First-principles data

formula, case, method, remark, result
amorphous form of InGaZnO₄, "O atom (bonded to 1 In, 1 Ga and 1 Zn at 1.82 to 2.17 Å), defect-free, quenched sample 3", HSE06 on r2SCAN geometries, such values missed their lab check; a learned potential made the glass, ¹⁷O quadrupole coupling constant (C_Q) 4.71 MHz
a-SiO₂ with 4.1 surface OH sites per nm², "band of the umbrella of CH3 bonded to N (mixed with the antisymmetric deformation of CH3 bonded to Si; 2 modes per cell) at the reacting site before the step O-H* + O-SiMe2(NMe2)* → (O)2SiMe2* + HNMe2 (earlier: SiMe2(NMe2)2 binds at O-H and loses NMe2 as HNMe2), 1.5 nm² cell", rev-vdW-DF2, "not checked against measurements; one small patch, and a learned potential made the glass", infrared band strength per cell for out-of-plane polarisation 0.4 km/mol